Computed values

Within GGA-PBEsol, trigonal SnSbAsO₆ in P312, No. 149 is found to have a bulk modulus K of 112 GPa.
Within GGA-PBEsol, In2Ga2AlAs5 in Imm2 is found to have a bulk modulus K of 63 GPa.
Within PET-OMAD-S (machine-learned potential), orthorhombic Nb₄N₃ in Cmmm, No. 65 is found to have a bulk modulus K of 283 GPa.
Within GGA-PBEsol, orthorhombic HgZnCu₄Cd₂Ba₂ in C222, No. 21 is found to have a bulk modulus K of 56 GPa.
monoclinic Cd₆STe₅ in C2/m, No. 12 was studied in MACE-MPA-0 (machine-learned potential), where its bulk modulus K equals 42 GPa.
tetragonal AlRhRuTa in I4̄m2, No. 119 was studied in PET-OMAD-S (machine-learned potential), where its bulk modulus K equals 231 GPa.
tetragonal RuHfZr₄ in P4/mmm, No. 123 was studied in HSE06 hybrid DFT, where its bulk modulus K equals 115 GPa.
NaIn2I3 in Immm was studied in MACE-MPA-0 (machine-learned potential), where its bulk modulus K equals 15 GPa.
ZnIn2SnSb4 in I-42m was studied in GGA-PBEsol, where its bulk modulus K equals 45 GPa.
tetragonal MoTiN in P4/nmm, No. 129 was studied in PET-MAD-S 1.6 (machine-learned potential), where its bulk modulus K equals 238 GPa.
Within GGA-PBEsol, tetragonal Al₅Cu₄Ni in P4/mmm, No. 123 is found to have a bulk modulus K of 140 GPa.
hexagonal Cu₃Pt₂Sr in P6/mmm, No. 191 was studied in BEEF-vdW, where its bulk modulus K equals 99 GPa.
Within PET-MAD-S 1.6 (machine-learned potential), orthorhombic HgCu₂GeS₂Te₂ in Fmm2, No. 42 is found to have a bulk modulus K of 57 GPa.
tetragonal PtAg₂SrGe in I4mm, No. 107 was studied in GGA-PBEsol, where its bulk modulus K equals 85 GPa.
monoclinic AlGaIn₂Sb₄ in Cm, No. 8 was studied in PET-OMAD-S (machine-learned potential), where its bulk modulus K equals 45 GPa.
Within Stillinger-Weber (force field), monoclinic Cd₆Se₃STe₂ in C2, No. 5 is found to have a bulk modulus K of 50 GPa.
Within GGA-PBEsol, tetragonal Mg₄SSe₂Te in P4̄m2, No. 115 is found to have a bulk modulus K of 47 GPa.
HfZrC in P3m1 was studied in HSE06 hybrid DFT, where its bulk modulus K equals 137 GPa.
Within Stillinger-Weber (force field), orthorhombic Hg₃Se₂Te in Imm2, No. 44 is found to have a bulk modulus K of 48 GPa.
trigonal Al₃CuPt₂ in P3̄m1, No. 164 was studied in HSE06 hybrid DFT, where its bulk modulus K equals 173 GPa.
As measured, Si (Si-III (bc8), Ia-3) has a bulk modulus of 117 GPa (pressure derivative fixed at 5, compression). Si-III (pressurized to 2 GPa) was studied in r2SCAN meta-GGA, where its bulk modulus K equals 102 GPa.
Within PET-OMAD-S (machine-learned potential), InGaAl3Sb5 in Imm2 is found to have a bulk modulus K of 48 GPa.
rhombohedral Ag₃Na₃Sb₂ in R3̄m, No. 166 was studied in GGA-PBEsol, where its bulk modulus K equals 30 GPa.
Within MACE-MPA-0 (machine-learned potential), rhombohedral PbB₂SnO₆ in R3̄, No. 148 is found to have a bulk modulus K of 109 GPa.